DFT results

HISS predicts that a neutral Cr vacancy (site 2 of 4) in Zr3Cr8Al [P3m1] (36-atom cell) has a DOS within ~0.4 eV of EF of 0.638 states/eV per atom.
r2SCAN gives FeCo2InN [P4/mmm] a DOS within ~0.4 eV of EF of 0.457 states/eV per atom, a spin polarisation of the electronic states near the Fermi level of -56.26 % and a largest local spin magnetic moment μ_spin of 2.275 Bohr magnetons.
vdW-DF2 gives Cd8La2LiZn [Pmm2, #25] a DOS within ~0.4 eV of EF of 0.538 states/eV per atom.
vdW-DF gives FeIr3 [Pm-3m, #221] a DOS within ~0.4 eV of EF of 1.276 states/eV per atom and a spin polarisation of the electronic states near the Fermi level of 14.43 %.